Simulation summary

When RhY3C4 (Immm) is calculated with r2SCAN+rVV10, the magnetic moment is 0.0 μB per atom.
We ran DFT (r2SCAN) on V2TiO7 (C2/m) and found that its magnetic moment is 0.0 μB per atom.
We ran r2SCAN+rVV10 on InBiSrBaSeS4 (Cmc21) and found that its magnetic moment is 0.0 μB per atom.
When HgCaTe2 (Pa-3) is calculated with r2SCAN+rVV10, the magnetic moment is 0.0 μB per atom.